Computed values

r2SCAN meta-GGA predicts that a defect pair of a S substitutional on C and an O substitutional on C in 4H-silicon carbide (4H polytype, 0 charge state, C1 symmetry) (remark: the structure may be metastable in r2SCAN) has a mean distance from O to 2 Si neighbours (for the defect's O) of 1.650 Å and a net spin moment of 0 μB.